| crystal | space group | method | mean free path of electrons at 300 K [nm] |
|---|---|---|---|
| NiLaN | P42/mmc | phonons alone in PBEsol, at 300 K | 5.2 |